Computed values

Crystal  Theory  Remark  log10(kf/s⁻¹) at 200 °C  log10(kf/s⁻¹) at 300 °C  log10(kf/s⁻¹) at 400 °C  Common logarithm of the rate constant of the back reaction in s⁻¹ per site, at 300 °C and unit coverages
the reaction CHC(CH)O* → CHCO* + CH* on Ru(10-15)  harmonic transition-state theory on r²SCAN+rVV10//rev-vdW-DF2  the same calculation in rev-vdW-DF2 missed its lab check on barriers  3.3  5.1  6.3  -1.8